DFT results

[HSE] La3LuO6 [Cm]: computed band gap = 5.42 eV
[optB88-vdW] W2Se3Te [Imm2], -1.5% biaxial strain in the (010) plane: computed band gap = 0.80 eV